Simulation summary

* Ca6PtBi2 (space group P-62m): r2SCAN+rVV10 avg. Bader charge (Ca) 1.30 e, avg. Bader charge (Pt) -3.37 e, avg. Bader charge (Bi) -2.21 e
* TiMo5Ga2 (space group P-4m2): r2SCAN avg. Bader charge (Ti) 1.22 e, avg. Bader charge (Mo) -0.06 e, avg. Bader charge (Ga) -0.46 e